{"formula": "Ti4Pt12Si15Ge", "sg": "Cm", "xc": "r²SCAN", "N(E) within ~0.4 eV of E_F [states/eV per atom]": 0.440}
{"formula": "GeCrTe3", "case": "Sb-for-Ge substitution in a sheet, on 1 of 6 sublattice sites", "xc": "HSE03", "remark": "doubtful", "ionization potential [eV]": 5.21}